formula; system; method; remark; smallest lattice constant [Å]; length of the second-longest cell vector [Å]; largest unit cell length [Å]; cell volume per formula unit [Å3]; greatest distance of any atom from its ideal site [Å]
anatase TiO2 with 1 B for Ti and 1 Ta for Ti in 16 formula units; lowest arrangement found, stress-free, space group P1; r2SCAN+rVV10; not checked against measurements; 3.786; 3.787; 9.491; 34.02; 1.12